With SOGGA, we obtain for the Rh_Ta defect (site 1 of 2) in 6R-TaSe2 (R3m) (on 1 of 8 sublattice sites) (remark: doubtful: the cells may differ in a second way, such as a distortion that only some of them made, so their differences needn't come from the stated change) a density of states within about 0.4 eV of the Fermi level of 0.467 states/eV per atom.
Calculations on Sr2AuGa4Ge3 (P-4m2) with HSEsol yield a density of states within about 0.4 eV of the Fermi level of 0.267 states/eV per atom.
With DFT (LDA), we obtain for the Bi_Ta defect in Zr3TaS8 (R-3m) (on 1 of 4 sublattice sites) (remark: doubtful: it includes the strain energy of another functional's geometry) a substitution energy of 2.6 eV.
Calculations on Si substituting for P (site 2 of 2) in B2PSb (R3m) (1 in 18) with r²SCAN+SOC (remark: doubtful: it includes the strain energy of another functional's geometry) yield a substitution energy of 0.4 eV.
With r²SCAN+D4, we obtain for BaSrCuSi2O7 (P21) (remark: doubtful) an electron effective mass of 2.22 m_e.
Calculations on a (110)-oriented surface of TaAu2Cu (P4mm) (10.1-Å-thick slab) with DFT-HSE06 yield a computed band gap of 0.0 eV.
Calculations on LaRhGe2 (Cmcm) with HISS yield a density of states within about 0.2 eV of the Fermi level of 0.367 states/eV per atom.
With r²SCAN+D3(BJ), we obtain for the Te_S defect (site 2 of 4) in VSn2NbS8 (P2/m) (on 1 of 16 sublattice sites) a density of states within about 0.4 eV of the Fermi level of 0.190 states/eV per atom, a spin polarisation near the Fermi level of 70.68 %, a net spin moment of the cell of 3.987 μB and a largest spin moment on one atom of 1.658 μB.
Calculations on ZrPd2Cu (Pmmn) with DFT-r2SCAN yield a computed band gap of 0.0 eV.
Calculations on Mo3VS6Se2 (Cm) with HSE06+D3(BJ) yield a density of states within about 0.4 eV of the Fermi level of 0.216 states/eV per atom.
With DFT-r2SCAN, we obtain for TlIn2N3O6 (C2) a mean distance from Tl to its 10 nearest neighbours of 3.038 Å and a mean distance from In to its 10 nearest neighbours of 3.031 Å.
With HSE06+D3(BJ), we obtain for a 2D form of IrSnSe4 (C2/m) (1 ML) a work function of 6.2 eV.